r2SCAN+rVV10 gives Ni(001) on Ga2O3(010) (β-gallia structure) a spacing of 1.64 Å. r2SCAN+rVV10 with HSE06 band edges predicts that cubic Ge(110) deposited on cubic SiC2N4(110) has a valence offset (film less substrate) of 2.49 eV and a conduction offset (film less substrate) of -2.40 eV. r2SCAN+rVV10 with HSE06 band edges predicts that the tetragonal Sn(101)/monoclinic ZrO2(110) interface (remark: this method failed a lab check: a barrier's change between two metals on one substrate) has an electron barrier of 1.31 eV and a hole barrier of 3.90 eV. r2SCAN+rVV10 with HSE06 band edges predicts that the IrO2(110)–single-layer SnS2 interface (remark: this method failed a lab check: a barrier's change between two contacts, against spectra) has an electron barrier of 0.927 eV and a hole barrier of 1.536 eV. r2SCAN+rVV10 gives a TaN(10-10) [P-6m2]/orthorhombic CrSBr(001) junction a shortest distance across of 3.45 Å and an interface dipole of -0.09 eV. r2SCAN+rVV10 gives a rhombohedral BiFeO3(11-20)/cubic CeO2(110) junction a work of separation of 1.70 J/m², a shortest distance across of 2.19 Å and an interface dipole of 0.07 eV. r2SCAN with hybrid band edges predicts that amorphous Hf0.7Mg0.3O1.7 on monolayer WSe2 (remark: a learned potential made the glass; this method failed its lab check) has an electron barrier of 1.982 eV and a hole barrier of 2.342 eV. r2SCAN+rVV10 with dielectric-dependent hybrid r2SCAN band edges gives tetragonal ZnGeAs2(110) deposited on cubic ZnSe(110) (remark: not checked against measurements) a valence offset (film less substrate) of 1.22 eV and a conduction offset (film less substrate) of -0.56 eV. r2SCAN+rVV10 gives a hexagonal AlN(10-10)/cubic PbSe(100) junction a work of separation of 0.92 J/m², a shortest distance across of 2.39 Å and an interface dipole of 0.19 eV. r2SCAN+rVV10 gives a fluorite-type NiSi2(110)/orthorhombic AgCuS(010) junction (remark: this method failed a lab check: work of separation) a work of separation of 1.43 J/m². r2SCAN with HSE06 band edges predicts that ZrMo2 on 4H-SiC(000-1) (remark: this method failed its lab check) has an electron barrier of 1.62 eV and a hole barrier of 1.52 eV. r2SCAN+rVV10 gives Fm-3m CoSi2(111) on Fdd2 PdF4(110) (remark: this method failed a lab check: work of separation) a work of separation of 3.65 J/m². r2SCAN with hybrid band edges gives amorphous Zr0.7Al0.3O1.85 on monolayer WS2 (remark: a learned potential made the glass; this method failed its lab check) an electron barrier of 1.855 eV and a hole barrier of 2.085 eV. HSE06+SOC gives the SiGe (Ge fraction 0.25)/SiSn (Sn fraction 0.0625) heterojunction (substrate: Si(001)) an electron barrier from the first layer into the second of -0.099 eV, a hole barrier from the first layer into the second of 0.009 eV, a theoretical first layer's gap of 0.935 eV and a theoretical second layer's gap of 0.846 eV. r2SCAN+rVV10 predicts that fluorite-structured CoSi2(110) covered by CuPd(110) has a spacing of 1.99 Å. a dielectric-dependent hybrid+SOC predicts that the Na0.5Ag0.5NbO3/LaGa0.5In0.5O3 heterojunction (substrate: KTa0.25Nb0.75O3(001)) has a hole barrier from the first layer into the second of 0.629 eV, a theoretical first layer's gap of 2.604 eV and a theoretical second layer's gap of 5.365 eV.